Simulation summary

Within r2SCAN+rVV10, the etch step (*Si)2SiBr2 + Br(g) → (*Si)SiBr3 + *Si• (Br• breaking the Si-Si back bond; once the site has reacted with 1 Br2) on Si(100)(2×1)-Br, one Br atop each dimer atom (surface unit cell of 1.18 nm²) (remark: includes the strain of a crowded layer; its electronic state is in doubt; one ligand starts as a bridge to another atom; other bonds change too; without the halogen atom's spin-orbit coupling) is found to have a zero-point energy contribution to the adsorption energy prior to reaction of 0.01 eV.
Within r2SCAN+rVV10, the reaction O-SiHMe2* + H → O-SiHMe(CH2)* + H2 (hydrogen abstraction by a radical; following O-H* + SiH2Me2 → O-SiHMe2* + H2; the grafted Si is bonded to one O of the surface) on α-cristobalite SiO₂(101) at a hydroxyl coverage of 4.9 nm⁻² (one OH per silanol Si) (1.63 nm² surface cell) (remark: no other adsorption site was searched) is found to have a zero-point vibrational energy (ZPVE) correction to the adsorption energy prior to reaction of 0.02 eV.